Crystal; Symmetry; Case; Functional; Average linear-response Hubbard U [eV]; Average intersite interaction V with the ligands from linear-response theory [eV]; Fraction of d character at the top of the valence band in PBEsol+U+V [%]
Fe2CrO4; Imma, orthorhombic; element: Fe; PBEsol+U+V; 6.81; 1.03; 29
Rb2FeO3; Cmcm; element: Fe; PBEsol+U+V; 7.12; 1.39; 12
LaCoO3; P-1, triclinic; element: Co; PBEsol+U+V; 7.67; 1.02; 7
FeF4; P2_1/c, monoclinic; element: Fe; PBEsol+U+V; 6.40; 1.24; 10
Mg4Ni2PtO8; I4/mmm; element: Ni; PBEsol+U+V; 7.52; 0.76; 20
Li2Mn3CuAs3; Pmmn, orthorhombic; element: Mn; PBEsol+U+V; 5.45; 0.28; 38
PtAuF6; C2/c, monoclinic; element: Au; PBEsol+U+V; 5.27; 0.88; 27
CoVO3; Pnma, orthorhombic; element: Co; PBEsol+U+V; 7.95; 0.96; 19
LiCo2CrO4; C2/m, monoclinic; element: Cr; PBEsol+U+V; 6.32; 0.97; 17
CsNi3F12; P-3, trigonal; element: Ni; PBEsol+U+V; 8.42; 1.28; 1
NaFeOSe; Pna21; element: Fe; PBEsol+U+V; 5.92; 0.94; 6
Co2O3; C2/m, monoclinic; element: Co; PBEsol+U+V; 6.96; 1.15; 9
Fe2VS4; Cc, monoclinic; element: Fe; PBEsol+U+V; 6.11; 0.48; 20
jacobsite (MnFe2O4); -; element: Fe; PBEsol+U+V; 5.79; 0.88; 17
KMnCl3; Pnma, orthorhombic; element: Mn; PBEsol+U+V; 4.91; 0.00; 19
BaMn3O4; I-42m, tetragonal; element: Mn; PBEsol+U+V; 6.48; 1.00; 26